Sc4IrCu2Al (R-3m) by r²SCAN → Drude plasma frequency 3.54 eV, Fermi velocity vF (rms) 3.89 ×10⁵ m/s, bulk resistivity × electron mean free path 16.1 ×10⁻¹⁶ Ω m², minimum plasma frequency 3.04 eV, largest intraband plasma frequency 3.76 eV, ρλ along the most favorable axis 14.4 ×10⁻¹⁶ Ω m²
Ca3Pd2Au2Ge4 (Immm) by r²SCAN → Drude plasma frequency 4.20 eV, Fermi velocity vF (rms) 5.35 ×10⁵ m/s, bulk resistivity × electron mean free path 15.9 ×10⁻¹⁶ Ω m², minimum plasma frequency 3.11 eV, largest intraband plasma frequency 4.74 eV, ρλ along the most favorable axis 12.7 ×10⁻¹⁶ Ω m²